DFT results

Calculations on a Ta₂AlC(0001)/terbium oxytelluride (102) stack with r2SCAN+rVV10 with HSE06 band edges (remark: this method failed a lab check: a barrier's change between two metals on one substrate; 4f levels left out) yield a Schottky barrier Φ_n of 0.502 eV and a Schottky barrier Φ_p of 1.26 eV. With r2SCAN+rVV10 with HSE06 band edges, we obtain for a titanium(0001)/cubic zinc sulfide (111)B stack, lattice match 3 (remark: this method failed a lab check: a barrier's change between two metals on one substrate) a Schottky barrier Φ_n of 1.28 eV and a Schottky barrier Φ_p of 2.13 eV. In the lab, Ti on ZnS shows a Schottky barrier for electrons of 1.1 eV (298 K, vacuum-cleaved surface, photoresponse). With r2SCAN+rVV10 with HSE06 band edges, we obtain for a dinickel germanide (001)/magnesium oxide (100) stack (remark: this method failed a lab check: a barrier's change between two metals on one substrate) a Schottky barrier Φ_n of 3.37 eV and a Schottky barrier Φ_p of 3.32 eV. With r2SCAN+rVV10 with HSE06 band edges, we obtain for a zirconium nitride (100) contact to monolayer gallium(II) sulfide (remark: the sheet didn't stay whole; this method failed a lab check: a barrier's change between two contacts, against spectra) a Schottky barrier Φ_n of 0.576 eV and a Schottky barrier Φ_p of 2.70 eV.